When Ag11V6O26 [P-1] is calculated with r2SCAN+U, the volume is 13.8 Å3/atom.